With r2SCAN+rVV10, we obtain for antipolar o-HfO₂ (Pbca) with 6.25% Ba cation substitution compensated by 3.12% vacancies on the O sublattice (Hf₃₀Ba₂O₆₂ SQS supercell, one configuration, matched to the polar phase's (001) plane at -2% biaxial strain, own lowest-energy orientation) (remark: not checked against measurements) an energy relative to the polar o-phase (Pca2_1) film of -56.3 meV per formula unit.